Calculated properties

Crystal	Symmetry	Functional	Shear modulus [GPa]	Young's modulus [GPa]
HgZn2Sb3	P21/c	r2SCAN	25	65
W2SiS6	P-3m1	r2SCAN+rVV10	40	96
Hf6CCl12	R-3	r2SCAN	22	53
BaMg2Bi2	P-3m1	r2SCAN+rVV10	25	61
Ba2In4AsP3	P3m1	r2SCAN+rVV10	34	83
SbAs	P63mc	r2SCAN+D4	16	41
Sr7Al6HfO18	R-3	r2SCAN	38	101
BiO2F	P4/mmm	r2SCAN	50	124
YTiSbO6	Pna2_1	r2SCAN	99	252
BaLaScZrO6	C2/m	LDA	88	226
BiRh3S6	P-31c	r2SCAN	37	95
LiBeSb	R3m	r2SCAN+rVV10	53	123
Co3NiB2	Pma2	r2SCAN	128	332
BaGa2H	P3m1	r2SCAN	35	83
Ba3Bi2	Pnma	r2SCAN+rVV10	13	34
HfVMo	Imma	r2SCAN	53	146